Formula & Space group & Functional & Density of states within about 0.2 eV of the Fermi energy [states/eV per atom] \\
\hline
ZnSnMgSe3 & No. 156 & WC & 0.061 \\